Computed values

When CdBa2F6 [#139] (lattice fixed to that of Ba2MgF6) is calculated with hybrid DFT (HSE06), the calculated smallest direct gap is 7.677 eV.